formula  space group  case  functional  remark  ¹³⁹La isotropic hyperfine coupling constant [MHz]  lanthanum-139 axial hyperfine parameter b (with A∥ = a + 2b) [MHz]
hexagonal La2O3  P-3m1  Al on La's site, charge -1, spin 1/2, about Cs symmetry, nucleus: La with 7 O at 2.32 to 2.73 Å, 3.86 Å from the atom with the most spin, mean of 2 alike  r2SCAN on HSE06 geometries  hardly checked against measurements for such a metal; the cell is far too small for this state; the orbital term is left out, and may be large; the isotropic part lacks core polarization  19.2  -0.37